{"compound": "α-cristobalite SiO2(101) surface with 4.9 single silanol groups/nm²", "system": "reaction O-SiH2(NMe2)* + NH3 → O-SiH2(NH2)* + HNMe2 (co-reactant's ligand exchange; following O-H* + SiH2(NMe2)2 → O-SiH2(NMe2)* + HNMe2; the grafted Si is bonded to one O of the surface), 1.63 nm² supercell", "method": "transition-state theory on HSE06-D3(BJ)//r2SCAN+rVV10 with a CCSD(T) cluster correction", "remark": "r2SCAN+rVV10 missed its lab check on barriers; a higher saddle may lie on the way", "log10(k/s⁻¹) from the adsorbed state at 300 °C": 3.1, "log10(k/s⁻¹) from the adsorbed state at 400 °C": 4.2}